{"formula": "gaseous SiI(NMe2)3", "case": "name: tris(dimethylamino)iodosilane", "xc": "binary-encounter-Bethe (BEB) theory on Hartree-Fock orbitals with an ωB97M-V threshold", "remark": "not checked against measurements", "total cross section for ionization by electron impact at 10 eV [Å²]": 0.631, "total cross section for ionization by electron impact at 12 eV [Å²]": 2.25, "total cross section for ionization by electron impact at 15 eV [Å²]": 5.12, "total cross section for ionization by electron impact at 20 eV [Å²]": 11.5}